DFT results

formula	symmetry	method	result
Ni3Sb	Pm-3m, #221	r²SCAN	Im ε_inter at ħω = 3 eV 9.0; Im ε_inter at ħω = 5 eV 8.5
Mo2RuB2	Pnnm, #58	r²SCAN	Im ε_inter at ħω = 3 eV 19; Im ε_inter at ħω = 5 eV 13
Sc2Zn5Ga	Cmcm	r²SCAN	Im ε_inter at ħω = 3 eV 13; Im ε_inter at ħω = 5 eV 9.3
UNi2Si2	I4/mmm, #139	r²SCAN	Im ε_inter at ħω = 3 eV 9.0; Im ε_inter at ħω = 5 eV 10
Ti2MoSn	P4/mmm, #123	r²SCAN	Im ε_inter at ħω = 3 eV 20; Im ε_inter at ħω = 5 eV 10
copper(I) hexafluoroantimonate (CuSbF6)	P-31c, #163	r²SCAN	Im ε_inter at ħω = 0.5 eV 4.5; Im ε_inter at ħω = 0.75 eV 4.1; Im ε_inter at ħω = 1 eV 4.7; Im ε_inter at ħω = 1.25 eV 8.9; Im ε_inter at ħω = 1.5 eV 5.5; Im ε_inter at ħω = 2 eV 1.4
Ag5Zn	R-3c, #167	r²SCAN	Im ε_inter at ħω = 0.5 eV 48; Im ε_inter at ħω = 0.75 eV 21; Im ε_inter at ħω = 1 eV 21; Im ε_inter at ħω = 1.25 eV 21; Im ε_inter at ħω = 1.5 eV 13; Im ε_inter at ħω = 2 eV 3.7
Y4AgTeSe2	P2/m	r2SCAN+rVV10	Im ε_inter at ħω = 3 eV 5.3; Im ε_inter at ħω = 5 eV 7.1
Ba6MgAg5	Cmmm, #65	r²SCAN	Im ε_inter at ħω = 0.5 eV 21; Im ε_inter at ħω = 0.75 eV 7.2; Im ε_inter at ħω = 1 eV 5.6; Im ε_inter at ħω = 1.25 eV 7.7; Im ε_inter at ħω = 1.5 eV 7.1; Im ε_inter at ħω = 2 eV 5.4
Mg4Ag15Ga	P4/mmm, #123	r²SCAN	Im ε_inter at ħω = 3 eV 6.1; Im ε_inter at ħω = 5 eV 3.4
Sc4Ni2RhAu	R-3m, #166	r²SCAN	Im ε_inter at ħω = 0.5 eV 50; Im ε_inter at ħω = 0.75 eV 35; Im ε_inter at ħω = 1 eV 15; Im ε_inter at ħω = 1.25 eV 9.3; Im ε_inter at ħω = 1.5 eV 8.3; Im ε_inter at ħω = 2 eV 7.4
Ir2MoIn	P4/mmm, #123	r²SCAN	Im ε_inter at ħω = 0.5 eV 45; Im ε_inter at ħω = 0.75 eV 31; Im ε_inter at ħω = 1 eV 28; Im ε_inter at ħω = 1.25 eV 32; Im ε_inter at ħω = 1.5 eV 35; Im ε_inter at ħω = 2 eV 25
MgCoIr	Imma, #74	r²SCAN	Im ε_inter at ħω = 0.5 eV 47; Im ε_inter at ħω = 0.75 eV 33; Im ε_inter at ħω = 1 eV 31; Im ε_inter at ħω = 1.25 eV 37; Im ε_inter at ħω = 1.5 eV 34; Im ε_inter at ħω = 2 eV 25
CaCu4Zn8	I4/mmm, #139	r²SCAN	Im ε_inter at ħω = 0.5 eV 168; Im ε_inter at ħω = 0.75 eV 68; Im ε_inter at ħω = 1 eV 50; Im ε_inter at ħω = 1.25 eV 36; Im ε_inter at ħω = 1.5 eV 21; Im ε_inter at ħω = 2 eV 13
CaZn2Ga	Amm2	r²SCAN	Im ε_inter at ħω = 0.5 eV 49; Im ε_inter at ħω = 0.75 eV 41; Im ε_inter at ħω = 1 eV 35; Im ε_inter at ħω = 1.25 eV 32; Im ε_inter at ħω = 1.5 eV 33; Im ε_inter at ħω = 2 eV 22
CoAl3	P42/mnm, #136	r²SCAN	Im ε_inter at ħω = 3 eV 18; Im ε_inter at ħω = 5 eV 10
Ir2MoSi	P4/mmm, #123	r²SCAN	Im ε_inter at ħω = 0.5 eV 41; Im ε_inter at ħω = 0.75 eV 25; Im ε_inter at ħω = 1 eV 50; Im ε_inter at ħω = 1.25 eV 29; Im ε_inter at ħω = 1.5 eV 25; Im ε_inter at ħω = 2 eV 23
ZrAlSb2	Amm2, #38	r²SCAN	Im ε_inter at ħω = 0.5 eV 33; Im ε_inter at ħω = 0.75 eV 33; Im ε_inter at ħω = 1 eV 20; Im ε_inter at ħω = 1.25 eV 13; Im ε_inter at ħω = 1.5 eV 15; Im ε_inter at ħω = 2 eV 19
NaCd6F12	R-3, #148	r²SCAN	Im ε_inter at ħω = 0.5 eV 6.3; Im ε_inter at ħω = 0.75 eV 1.9; Im ε_inter at ħω = 1 eV 0.81; Im ε_inter at ħω = 1.25 eV 0.39; Im ε_inter at ħω = 1.5 eV 0.20; Im ε_inter at ħω = 2 eV 0.10
Mg6Pd2Au	P42/mnm, #136	r²SCAN	Im ε_inter at ħω = 3 eV 6.5; Im ε_inter at ħω = 5 eV 2.8
Ca4MgPd3	I4/mcm, #140	r²SCAN	Im ε_inter at ħω = 0.5 eV 90; Im ε_inter at ħω = 0.75 eV 50; Im ε_inter at ħω = 1 eV 32; Im ε_inter at ħω = 1.25 eV 25; Im ε_inter at ħω = 1.5 eV 20; Im ε_inter at ħω = 2 eV 9.0
DyFe2B2	I4/mmm	r²SCAN	Im ε_inter at ħω = 3 eV 14; Im ε_inter at ħω = 5 eV 9.4
CaIn6Ga2	C2/m, #12	r²SCAN	Im ε_inter at ħω = 0.5 eV 169; Im ε_inter at ħω = 0.75 eV 97; Im ε_inter at ħω = 1 eV 79; Im ε_inter at ħω = 1.25 eV 58; Im ε_inter at ħω = 1.5 eV 45; Im ε_inter at ħω = 2 eV 22
Sr2PtBiN	P4/mmm, #123	r2SCAN+rVV10	Im ε_inter at ħω = 3 eV 9.2; Im ε_inter at ħω = 5 eV 6.0
Ti4RhCu	P4/mmm, #123	r²SCAN	Im ε_inter at ħω = 0.5 eV 54; Im ε_inter at ħω = 0.75 eV 56; Im ε_inter at ħω = 1 eV 45; Im ε_inter at ħω = 1.25 eV 34; Im ε_inter at ħω = 1.5 eV 30; Im ε_inter at ħω = 2 eV 31
ScTi2W	P4/mmm, #123	r²SCAN	Im ε_inter at ħω = 3 eV 15; Im ε_inter at ħω = 5 eV 10
TiTa3W4	Immm, #71	r²SCAN	Im ε_inter at ħω = 0.5 eV 91; Im ε_inter at ħω = 0.75 eV 39; Im ε_inter at ħω = 1 eV 29; Im ε_inter at ħω = 1.25 eV 21; Im ε_inter at ħω = 1.5 eV 18; Im ε_inter at ħω = 2 eV 21
CaZn2Ge2	C2/m	r²SCAN	Im ε_inter at ħω = 3 eV 23; Im ε_inter at ħω = 5 eV 7.5
SrMg2RhZn	P4/mmm	r²SCAN	Im ε_inter at ħω = 0.5 eV 7.9; Im ε_inter at ħω = 0.75 eV 12; Im ε_inter at ħω = 1 eV 6.2; Im ε_inter at ħω = 1.25 eV 4.4; Im ε_inter at ħω = 1.5 eV 7.0; Im ε_inter at ħω = 2 eV 11
SrIn2Sn3	C2/c, #15	r²SCAN	Im ε_inter at ħω = 3 eV 11; Im ε_inter at ħω = 5 eV 3.3
CaPd2GaSi	P4/nmm, #129	r²SCAN	Im ε_inter at ħω = 3 eV 3.6; Im ε_inter at ħω = 5 eV 5.4
Mg2Ni3P	R-3m, #166	r²SCAN	Im ε_inter at ħω = 0.5 eV 41; Im ε_inter at ħω = 0.75 eV 43; Im ε_inter at ħω = 1 eV 36; Im ε_inter at ħω = 1.25 eV 31; Im ε_inter at ħω = 1.5 eV 24; Im ε_inter at ħω = 2 eV 17